Formula, Symmetry, Method, Mean atomic volume [Å³/atom]
Hf2Ta2CN3, P4mm, r²SCAN, 11.3